Computed values

Formula & Space group & Case & Method & Remark & Result \\
\hline
YSc3InN5 & R3m & applied [1-100]–[0001] shear of +1.5% & DFT (PBEsol) & - & average nearest-neighbour interatomic distance 2.258 Å; smallest first-neighbour distance of indium 2.275 Å; maximum distance from In to its first-shell neighbors 2.346 Å \\
Cd6S3Se2Te & P3m1 & under biaxial strain of +1.5% in the (0001) plane, other dimensions fixed & DFT (PBE) & - & average nearest-neighbour interatomic distance 2.636 Å; smallest first-neighbour distance of selenium 2.682 Å; maximum distance from Se to its first-shell neighbors 2.707 Å \\
In2GaSb3 & I-4m2 & under biaxial strain of +3% in the (001) plane, other dimensions fixed & DFT (PBE) & - & average nearest-neighbour interatomic distance 2.852 Å; smallest first-neighbour distance of indium 2.907 Å; maximum distance from In to its first-shell neighbors 2.910 Å \\
Mg5ZnO6 & C2/m & under biaxial strain of -3% in the (001) plane, other dimensions fixed & DFT (PBE) & - & average nearest-neighbour interatomic distance 2.065 Å; smallest first-neighbour distance of magnesium 2.059 Å; maximum distance from Mg to its first-shell neighbors 2.099 Å \\
Al6PAs5 & Pm & under biaxial strain of -4.5% in the (001) plane, other dimensions fixed & r2SCAN meta-GGA & - & average nearest-neighbour interatomic distance 2.354 Å; smallest first-neighbour distance of aluminum 2.315 Å; maximum distance from Al to its first-shell neighbors 2.408 Å \\
KYInTaO6 & P4mm & in the unit cell of KYBiTaO6 & PBE+D3(BJ) & - & average nearest-neighbour interatomic distance 2.151 Å; mean In-site bond distance (CN = 5) 2.178 Å \\
ordered W0.25Mo0.75Se2 & Pmm2 & applied [100]–[010] shear of +2.4% & PBE+D3(BJ) & - & average nearest-neighbour interatomic distance 2.526 Å; smallest first-neighbour distance of tungsten 2.527 Å; maximum distance from W to its first-shell neighbors 2.534 Å \\
MnAgAl2 & P4/mmm & in the unit cell of MnNiAl2 & DFT (PBE) & - & average nearest-neighbour interatomic distance 2.488 Å; mean Ag-site bond distance (CN = 12) 2.725 Å \\
ordered In0.5Ga0.25Al0.25As & Pm & under biaxial strain of +2% in the (001) plane, other dimensions fixed & DFT (PBE) & - & average nearest-neighbour interatomic distance 2.571 Å; smallest first-neighbour distance of gallium 2.545 Å; maximum distance from Ga to its first-shell neighbors 2.595 Å \\
Fe3PtNi3 & R3m & under biaxial strain of +2.4% in the (0001) plane, other dimensions fixed & DFT (PBE) & - & average nearest-neighbour interatomic distance 2.527 Å; smallest first-neighbour distance of nickel 2.492 Å; maximum distance from Ni to its first-shell neighbors 2.743 Å \\
HfTiN2 & P4/mmm & +1.2% shear strain between [100] and [001] & DFT (PBE) & - & average nearest-neighbour interatomic distance 2.208 Å; smallest first-neighbour distance of titanium 2.208 Å; maximum distance from Ti to its first-shell neighbors 2.215 Å \\
InAl7N8 & P3m1 & +2% biaxial strain in the (10-10) plane, other dimensions held & DFT (PBEsol) & - & average nearest-neighbour interatomic distance 1.932 Å; smallest first-neighbour distance of indium 2.076 Å; maximum distance from In to its first-shell neighbors 2.232 Å \\
21R-SiC & - & under biaxial strain of +1.6% in the (10-10) plane, other dimensions fixed & DFT (PBEsol) & - & average nearest-neighbour interatomic distance 1.898 Å; smallest first-neighbour distance of carbon 1.897 Å; maximum distance from C to its first-shell neighbors 1.922 Å \\
ordered Cd0.5Zn0.5S & R3m & -2.4% uniaxial deformation along [0001], cell otherwise fixed & r2SCAN meta-GGA & - & average nearest-neighbour interatomic distance 2.365 Å; smallest first-neighbour distance of zinc 2.298 Å; maximum distance from Zn to its first-shell neighbors 2.381 Å \\
MoSe2 & - & two-dimensional crystal & DFT (PBE) & - & average nearest-neighbour interatomic distance 2.541 Å; thickness between the outermost atoms 3.339 Å; a 3.317 Å; mean Se-site bond distance (CN = 3) 2.541 Å \\
CoNbSi2 & Pmmm & in the unit cell of CoVSi2 & DFT (PBE) & - & average nearest-neighbour interatomic distance 2.506 Å; mean Nb-site bond distance (CN = 12) 2.567 Å \\
SnO & - & two-dimensional crystal, in the unit cell of PbO & r2SCAN meta-GGA & - & average nearest-neighbour interatomic distance 2.104 Å; thickness between the outermost atoms 2.581 Å; mean Sn-site bond distance (CN = 4) 2.301 Å \\
CoNi4Si10 & I4/m & applied [001]–[100] shear of +4.5% & r2SCAN meta-GGA & - & average nearest-neighbour interatomic distance 2.292 Å; smallest first-neighbour distance of silicon 2.280 Å; maximum distance from Si to its first-shell neighbors 2.349 Å \\
MoCu & R-3m & in the unit cell of NbCu & r2SCAN meta-GGA & - & average nearest-neighbour interatomic distance 2.737 Å; mean Mo-site bond distance (CN = 12) 2.781 Å \\
CdS & F-43m & in the unit cell of CdSe & DFT (PBE) & - & average nearest-neighbour interatomic distance 2.683 Å; mean S-site bond distance (CN = 4) 2.683 Å \\
PdHg & P4/mmm & on the lattice of PdZn & DFT (PBEsol) & - & average nearest-neighbour interatomic distance 2.628 Å; mean Hg-site bond distance (CN = 12) 2.707 Å \\
PbZnSSe & P3m1 & in the unit cell of CdZnSSe & DFT (PBE) & - & average nearest-neighbour interatomic distance 2.399 Å; mean Pb-site bond distance (CN = 4) 2.717 Å \\
Pd2Ge & P63/mmc & in the unit cell of Co2Ge & DFT (PBE) & - & average nearest-neighbour interatomic distance 2.374 Å; Pd-site bond distance averaged over the first neighbor shell 2.569 Å \\
CrMoN2 & Cm & ε_biax = +1.2% in the (100) plane & DFT (PBEsol) & doubtful: the cells may differ in a second way, such as a distortion that only some of them made, so their differences needn't come from the stated change & average nearest-neighbour interatomic distance 2.029 Å; smallest first-neighbour distance of molybdenum 2.066 Å; maximum distance from Mo to its first-shell neighbors 2.178 Å \\